Mg3N2 (P63/mmc) (+3% biaxial strain in the (0001) plane) was studied in optB88-vdW, where its atomic volume equals 13.6 Å3/atom.
Within DFT-PBEsol, Ru3MoTi4 (P4/mmm) is found to have a softest optical mode frequency at q = 0 (negative if unstable) of 79.40 cm^-1.
Ag4Sn2S2Te3Se (P1) was studied in vdW-DF2, where its E_f equals -0.21 eV/atom.
Within DFT-r2SCAN, TiHf2GeO8 (C222) (on the lattice of Hf2SnGeO8) is found to have a calculated bandgap of 3.11 eV.
SnGe3C2 (P3m1) (at 2.5 GPa) was studied in rSCAN, where its density of states N(E) averaged over approximately EF ± 0.2 eV equals 0.122 states/eV per atom.
Within MACE-MPA-0 (machine-learned potential), SnTa4C2P (P-6m2) is found to have a bulk modulus K of 220 GPa.
Ta3NbV4Al4 (Pmm2) was studied in optB86b-vdW (remark: doubtful: it includes the strain energy of another functional's geometry), where its ΔE_mix vs. Imma TaVAl and Imma NbVAl equals 0.662 meV atom⁻¹.
Within SOGGA, SnCd5S4Se2 (P-3m1) is found to have an atomic volume of 20.9 Å3/atom.
Hg4SSe3 (Cm) (on the lattice of Cd4SSe3) was studied in DFT-PBEsol, where its softest optical mode frequency at q = 0 (negative if unstable) equals 14.88 cm^-1.
Ag2P2O7 (C2/m) was studied in DFT-PBEsol, where its density of states N(E) averaged over approximately EF ± 0.4 eV equals 0.304 states/eV per atom.
Within optB86b-vdW, Nb2Ba2O7 (C2/m) (+3% uniaxial strain along [010], other dimensions held) is found to have a calculated minimum direct band gap of 4.252 eV.
In2ScN3 (P3m1) (-2% biaxial strain in the (0001) plane) was studied in PET-MAD-S 1.6 (machine-learned potential), where its strain-induced change in total energy equals 10.74 meV atom⁻¹ and its avg. in-plane stress (+ = tension) equals -5.780 GPa.
Within DFT-r2SCAN, Pb3CdSe3Te (R3m) is found to have a reciprocal of the direction-averaged inverse hole effective mass of 0.644 m_0.
Within DFT-r2SCAN, In3NAs2 (P3m1) (+2% biaxial strain in the (10-10) plane) is found to have an atomic volume of 24.4 Å3/atom.
Within DFT-HSE06, VHfS2Te2 (P-6m2) (on the lattice of HfMoS2Te2) is found to have a net magnetization of 0.17 μB per atom.
Within rVV10, Pb2Sb2STe4 (R3m) is found to have an electron effective mass m* of 0.25 m_0.
Li5PS (P4/mmm) was studied in PET-MAD-S 1.6+D3(BJ) (machine-learned potential), where its E_f equals -1.12 eV/atom.
Ge2Y2S5 (P-3m1) was studied in rVV10, where its electron effective mass m* equals 0.32 m_0.
Y2La3Mg (P4/mmm) (-0.75% uniaxial strain along [110]) was studied in DFT-PBEsol, where its density of states N(E) averaged over approximately EF ± 0.2 eV equals 1.436 states/eV per atom, its strain-induced change in total energy equals 0.215 meV atom⁻¹ and its axial stress under uniaxial loading (tensile positive) equals -0.165 GPa.
Within TASK, BaAg2SeTe (P3m1) is found to have a reciprocal of the direction-averaged inverse hole effective mass of 0.369 m_0.
Bi2Cd2Sr (P-3m1) was studied in BEEF-vdW, where its density of states N(E) averaged over approximately EF ± 0.2 eV equals 0.080 states/eV per atom, its Voigt–Reuss–Hill shear modulus equals 11.87 GPa, its isotropic Young's modulus in the Voigt–Reuss–Hill (VRH) scheme equals 31.34 GPa, its Poisson's ratio νH in the Hill approximation equals 0.320, its vL (polycrystal) equals 2.535 km/s and its speed of sound (shear waves, polycrystal) equals 1.304 km/s.
Within PET-OMAD-S (machine-learned potential), Ag2CuAsTe4 (I-4) (+2% biaxial strain in the (110) plane, other dimensions held) is found to have a strain-induced change in total energy of 7.529 meV atom⁻¹ and an avg. in-plane stress (+ = tension) of 1.979 GPa.
CsK2InCl6 (R3) was studied in B3PW91, where its calculated bandgap equals 5.50 eV.
InCdPSe (R3m) was studied in PET-MAD-S 1.6 (machine-learned potential), where its softest optical mode frequency at q = 0 (negative if unstable) equals 42.67 cm^-1.